DFT results

scalar-relativistic LDA run on isolated system of one neutral molybdenum atom and one neutral tellurium atom, lowest electronic state found, relative to the separate atoms (remark: not checked against measurements) finished: two-body interaction energy at 1.4 Å separation = 48.77 eV, two-body interaction energy at 1.5 Å separation = 31.45 eV, two-body interaction energy at 1.6 Å separation = 19.00 eV, two-body interaction energy at 1.8 Å separation = 5.183 eV, two-body interaction energy at 2 Å separation = -0.680 eV, two-body interaction energy at 2.2 Å separation = -3.054 eV
scalar-relativistic r²SCAN run on isolated system of one neutral manganese atom and one neutral palladium atom, lowest electronic state found, relative to the separate atoms (remark: not checked against measurements) finished: two-body interaction energy at 2 Å separation = -1.901 eV
scalar-relativistic MP2 run on isolated system of one neutral boron atom and one neutral strontium atom, lowest electronic state found, relative to the separate atoms (remark: not checked against measurements) finished: two-body interaction energy at 0.9 Å separation = 68.96 eV, two-body interaction energy at 1 Å separation = 44.19 eV, two-body interaction energy at 1.1 Å separation = 28.66 eV, two-body interaction energy at 1.2 Å separation = 19.02 eV, two-body interaction energy at 1.3 Å separation = 13.00 eV, two-body interaction energy at 1.4 Å separation = 9.158 eV
scalar-relativistic r²SCAN run on isolated system of one neutral vanadium atom and one neutral barium atom, lowest electronic state found, relative to the separate atoms (remark: not checked against measurements) finished: two-body interaction energy at 0.3 Å separation = 8043.7 eV, two-body interaction energy at 0.35 Å separation = 5438.4 eV, two-body interaction energy at 0.4 Å separation = 3837.5 eV, two-body interaction energy at 0.45 Å separation = 2774.8 eV, two-body interaction energy at 0.5 Å separation = 2007.5 eV, two-body interaction energy at 0.6 Å separation = 1086.1 eV
scalar-relativistic PBE0 run on an isolated pair of neutral H and Sc atoms, lowest electronic state found, relative to the separate atoms (remark: not checked against measurements) finished: two-body interaction energy at 0.6 Å separation = 39.61 eV, two-body interaction energy at 0.7 Å separation = 23.57 eV, two-body interaction energy at 0.8 Å separation = 14.40 eV, two-body interaction energy at 0.9 Å separation = 8.748 eV, two-body interaction energy at 1 Å separation = 5.028 eV, two-body interaction energy at 1.1 Å separation = 2.477 eV
scalar-relativistic MP2 run on isolated system of one neutral scandium atom and one neutral hafnium atom, lowest electronic state found, relative to the separate atoms (remark: not checked against measurements; lacks spin-orbit coupling, which matters here; far from CCSD(T), as second order isn't enough) finished: two-body interaction energy at 1.4 Å separation = 21.32 eV, two-body interaction energy at 1.5 Å separation = 12.83 eV, two-body interaction energy at 1.6 Å separation = 7.305 eV
scalar-relativistic Hartree-Fock run on isolated system of one neutral xenon atom and one neutral barium atom, lowest electronic state found, relative to the separate atoms (remark: not checked against measurements) finished: two-body interaction energy at 1.4 Å separation = 101.0 eV, two-body interaction energy at 1.5 Å separation = 75.16 eV, two-body interaction energy at 1.6 Å separation = 56.44 eV, two-body interaction energy at 1.8 Å separation = 31.67 eV, two-body interaction energy at 2 Å separation = 17.70 eV, two-body interaction energy at 2.2 Å separation = 10.02 eV
scalar-relativistic ωB97M-V run on isolated system of one neutral cobalt atom and one neutral lutetium atom, lowest electronic state found, relative to the separate atoms (remark: not checked against measurements) finished: two-body interaction energy at 0.3 Å separation = 10472.9 eV, two-body interaction energy at 0.35 Å separation = 6932.5 eV, two-body interaction energy at 0.4 Å separation = 4668.4 eV, two-body interaction energy at 0.45 Å separation = 3230.0 eV, two-body interaction energy at 0.5 Å separation = 2299.1 eV, two-body interaction energy at 0.6 Å separation = 1229.8 eV
scalar-relativistic LDA run on an isolated pair of neutral Cl and Cd atoms, lowest electronic state found, relative to the separate atoms (remark: not checked against measurements) finished: two-body interaction energy at 1.3 Å separation = 32.07 eV, two-body interaction energy at 1.4 Å separation = 20.32 eV, two-body interaction energy at 1.5 Å separation = 12.32 eV, two-body interaction energy at 1.6 Å separation = 6.906 eV, two-body interaction energy at 1.8 Å separation = 0.918 eV, two-body interaction energy at 2 Å separation = -1.523 eV
scalar-relativistic CCSD(T) run on isolated system of one neutral argon atom and one neutral iodine atom, lowest electronic state found, relative to the separate atoms (remark: not checked against measurements) finished: two-body interaction energy at 0.4 Å separation = 3104.7 eV, two-body interaction energy at 0.45 Å separation = 2264.9 eV, two-body interaction energy at 0.5 Å separation = 1705.0 eV, two-body interaction energy at 0.6 Å separation = 1005.5 eV, two-body interaction energy at 0.7 Å separation = 606.1 eV, two-body interaction energy at 0.8 Å separation = 388.3 eV
scalar-relativistic PBE0 run on isolated system of one neutral carbon atom and one neutral tantalum atom, lowest electronic state found, relative to the separate atoms (remark: not checked against measurements) finished: two-body interaction energy at 0.5 Å separation = 665.5 eV, two-body interaction energy at 0.6 Å separation = 369.5 eV, two-body interaction energy at 0.7 Å separation = 210.5 eV
scalar-relativistic MP2 run on isolated system of one neutral iron atom and one neutral selenium atom, lowest electronic state found, relative to the separate atoms (remark: not checked against measurements; far from CCSD(T), as second order isn't enough) finished: two-body interaction energy at 1.3 Å separation = 21.58 eV, two-body interaction energy at 1.4 Å separation = 12.53 eV
scalar-relativistic ωB97M-V run on an isolated pair of neutral In and Ir atoms, lowest electronic state found, relative to the separate atoms (remark: not checked against measurements; lacks spin-orbit coupling, which matters here) finished: two-body interaction energy at 1.1 Å separation = 187.9 eV, two-body interaction energy at 1.2 Å separation = 121.4 eV, two-body interaction energy at 1.3 Å separation = 78.50 eV, two-body interaction energy at 1.4 Å separation = 50.63 eV, two-body interaction energy at 1.5 Å separation = 32.43 eV, two-body interaction energy at 1.6 Å separation = 20.41 eV
scalar-relativistic r²SCAN run on an isolated pair of neutral Li and Ag atoms, lowest electronic state found, relative to the separate atoms (remark: not checked against measurements) finished: two-body interaction energy at 0.1 Å separation = 9486.7 eV, two-body interaction energy at 0.125 Å separation = 6533.7 eV, two-body interaction energy at 0.15 Å separation = 4739.5 eV, two-body interaction energy at 0.2 Å separation = 2799.5 eV, two-body interaction energy at 0.25 Å separation = 1813.6 eV, two-body interaction energy at 0.3 Å separation = 1216.1 eV
scalar-relativistic CCSD(T) run on isolated system of one neutral helium atom and one neutral krypton atom, lowest electronic state found, relative to the separate atoms (remark: the same calculation in r2SCAN missed its lab check on noble gases' repulsion below 80 eV) finished: two-body interaction energy at 2.4 Å separation = 0.209 eV, two-body interaction energy at 2.6 Å separation = 0.090 eV, two-body interaction energy at 2.8 Å separation = 0.035 eV, two-body interaction energy at 3 Å separation = 0.010 eV
scalar-relativistic PBE0 run on isolated system of one neutral niobium atom and one neutral cesium atom, lowest electronic state found, relative to the separate atoms (remark: not checked against measurements) finished: two-body interaction energy at 0.35 Å separation = 8583.0 eV, two-body interaction energy at 0.4 Å separation = 5905.3 eV, two-body interaction energy at 0.45 Å separation = 4250.5 eV, two-body interaction energy at 0.5 Å separation = 3162.8 eV, two-body interaction energy at 0.6 Å separation = 1818.5 eV, two-body interaction energy at 0.7 Å separation = 1059.2 eV
scalar-relativistic ωB97M-V run on isolated system of one neutral sulfur atom and one neutral molybdenum atom, lowest electronic state found, relative to the separate atoms (remark: not checked against measurements) finished: two-body interaction energy at 0.2 Å separation = 12034.7 eV, two-body interaction energy at 0.25 Å separation = 7366.4 eV, two-body interaction energy at 0.3 Å separation = 4835.3 eV, two-body interaction energy at 0.35 Å separation = 3367.6 eV, two-body interaction energy at 0.4 Å separation = 2398.4 eV, two-body interaction energy at 0.45 Å separation = 1707.8 eV
scalar-relativistic LDA run on isolated system of one neutral hydrogen atom and one neutral molybdenum atom, lowest electronic state found, relative to the separate atoms (remark: not checked against measurements) finished: two-body interaction energy at 1.2 Å separation = 0.355 eV, two-body interaction energy at 1.3 Å separation = -1.140 eV, two-body interaction energy at 1.4 Å separation = -2.058 eV
scalar-relativistic MP2 run on isolated system of one neutral helium atom and one neutral xenon atom, lowest electronic state found, relative to the separate atoms (remark: the same calculation in r2SCAN missed its lab check on noble gases' repulsion below 80 eV; less sure, as one determinant describes the pair poorly) finished: two-body interaction energy at 0.1 Å separation = 7221.4 eV, two-body interaction energy at 0.125 Å separation = 5004.1 eV
scalar-relativistic MP2 run on isolated system of one neutral scandium atom and one neutral cobalt atom, lowest electronic state found, relative to the separate atoms (remark: not checked against measurements; far from CCSD(T), as second order isn't enough) finished: two-body interaction energy at 1.1 Å separation = 25.49 eV, two-body interaction energy at 1.2 Å separation = 10.28 eV, two-body interaction energy at 1.3 Å separation = 1.036 eV, two-body interaction energy at 1.4 Å separation = -4.341 eV, two-body interaction energy at 1.5 Å separation = -7.179 eV, two-body interaction energy at 1.6 Å separation = -8.181 eV
scalar-relativistic r²SCAN run on an isolated pair of neutral Si and Rh atoms, lowest electronic state found, relative to the separate atoms (remark: not checked against measurements) finished: two-body interaction energy at 0.5 Å separation = 1177.5 eV, two-body interaction energy at 0.6 Å separation = 672.0 eV, two-body interaction energy at 0.7 Å separation = 407.0 eV, two-body interaction energy at 0.8 Å separation = 253.8 eV, two-body interaction energy at 0.9 Å separation = 158.1 eV, two-body interaction energy at 1 Å separation = 96.28 eV
scalar-relativistic PBE0 run on isolated system of one neutral nitrogen atom and one neutral selenium atom, lowest electronic state found, relative to the separate atoms (remark: not checked against measurements) finished: two-body interaction energy at 0.9 Å separation = 62.15 eV, two-body interaction energy at 1 Å separation = 34.29 eV, two-body interaction energy at 1.1 Å separation = 17.28 eV, two-body interaction energy at 1.2 Å separation = 7.197 eV, two-body interaction energy at 1.3 Å separation = 1.436 eV, two-body interaction energy at 1.4 Å separation = -1.669 eV
scalar-relativistic LDA run on isolated system of one neutral rhodium atom and one neutral platinum atom, lowest electronic state found, relative to the separate atoms (remark: not checked against measurements; lacks spin-orbit coupling, which matters here) finished: two-body interaction energy at 1.8 Å separation = -0.679 eV, two-body interaction energy at 2 Å separation = -4.192 eV, two-body interaction energy at 2.2 Å separation = -5.013 eV
scalar-relativistic LDA run on isolated system of one neutral silicon atom and one neutral arsenic atom, lowest electronic state found, relative to the separate atoms (remark: not checked against measurements) finished: two-body interaction energy at 0.5 Å separation = 921.3 eV, two-body interaction energy at 0.6 Å separation = 525.2 eV, two-body interaction energy at 0.7 Å separation = 299.4 eV, two-body interaction energy at 0.8 Å separation = 178.4 eV, two-body interaction energy at 0.9 Å separation = 111.6 eV, two-body interaction energy at 1 Å separation = 72.17 eV